{"formula": "MgNb2O6", "sg": "C2/m, #12", "xc": "DFT (PBEsol)", "density [g/cm3]": 4.58, "energy above the convex hull of competing phases [meV per atom]": 67, "experiment": "MgNb2O6 (magnocolumbite, Pbcn): density = 4.99 g/cm³"}